Compound & Case & Method & O-H distance in the transition state (breaking bond) [Å] & Magnitude of the transition state's imaginary frequency (rigid slab) [cm-1] & Net Bader charge on the adsorbate in the transition state [e] & Zero-point correction to the forward barrier [eV] \\
\hline
CH$_3$CH$_2$OH(ads) → CH$_3$CH$_2$O(ads) + H(ads) on Ru(0001) at a PF$_3$ precoverage of 2.9 nm⁻² & 1.02 nm² cell & rev-vdW-DF2 & 1.45 & 1134 & -0.30 & -0.25 \\